At the r2SCAN level, MgRh₂ZnGa₂ (space group P3̄m1, trigonal) shows a mean atomic volume of 14 Å3/atom.
According to r2SCAN, ZrIr₅ (space group Cmmm, orthorhombic) has a per-atom electron population of the occupied Zr(4d) states of 3.1, an occupied Zr 4d band center relative to the Fermi level of -3.41 eV, a per-atom electron population of the occupied Ir(5d) states of 7.9 and an occupied Ir 5d band center relative to the Fermi level of -3.39 eV.